According to HSE06 hybrid DFT, KYSiSe3S [P21, no. 4] has a mean distance from S to its nearest neighbour of 2.123 Å and a mean distance from Se to its nearest neighbour of 2.257 Å. According to r2SCAN+rVV10, TaSn3Te4S2Se2 [Pm, no. 6] has a mean distance from S to its nearest neighbour of 2.524 Å and a mean distance from Te to its nearest neighbour of 2.850 Å. At the HSE06 hybrid DFT level, Ca2SnS3O [Pmc21, no. 26] shows a mean distance from S to its nearest neighbour of 2.515 Å. According to HSE06 hybrid DFT, Li2SOH2 [Pmn21] has a mean distance from S to its nearest neighbour of 1.339 Å.